r²SCAN+rVV10 gives the reaction [C4H7O2]* + HfCp(NMe2)3 → NMe2* + [C4H7O2]Hf(C5H5)(NMe2)2 (HfCp(NMe2)3 = (cyclopentadienyl)tris(dimethylamido)hafnium) at a full inhibitor layer of butanoic acid (bound by nPrCOOH + OH* → C4H7O2* + H2O; 3.4 per nm²), less one molecule per cell, on OH-terminated amorphous SiO₂ (4.1 OH nm⁻²) (cell footprint 1.45 nm²) (remark: not checked against measurements; a higher saddle may lie on the way; an unconfirmed saddle; one patch of a glass that a learned potential made; the slab has a lower form) a transition-state energy relative to the separated reactants of 0.47 eV and a surface reaction barrier starting from the adsorbed state of 1.68 eV.